First-principles data

YMgZn [P-62m]; r²SCAN; phonon energy at 50% accumulation of the 77 K electrical resistivity 11 meV
VBO4 [I-4], free carriers (electrons); HSE06+SOC; maximum S²σ/τ at 300 K 21 ×10¹⁰ W/(m K² s); maximum S²σ/τ at 600 K 24 ×10¹⁰ W/(m K² s); maximum S²σ/τ at 900 K 22 ×10¹⁰ W/(m K² s)
BaAu2SnS4 [I222], at 300 K; r²SCAN+rVV10; phonon frequency at which cumulative κ_lat reaches 50% of the total 27 cm-1; phonon frequency at which cumulative κ_lat reaches 90% of the total 72 cm-1
C4H6O6Zn [P21/c], p-type transport; r²SCAN+SOC; maximum S²σ/τ at 300 K 28 ×10¹⁰ W/(m K² s); maximum S²σ/τ at 600 K 31 ×10¹⁰ W/(m K² s); maximum S²σ/τ at 900 K 30 ×10¹⁰ W/(m K² s)
CrGeON [Pmc21]; r²SCAN and HSE06; εs 13
CaInF5 [C2/c]; r²SCAN; εs 7
2H-CuInO2, at 300 K; r²SCAN; phonon frequency below which 50% of the heat is carried for a grain size of 100 nm 86 cm-1; phonon frequency below which 90% of the heat is carried for a grain size of 100 nm 192 cm-1
Ca2InGaS5 [Cmc21]; r²SCAN; frequency ω of the strongest infrared-active mode 210 cm-1; intensity of the strongest IR band 731 km/mol; total IR intensity 3947 km/mol; maximum polar-mode LO frequency ωLO 415 cm-1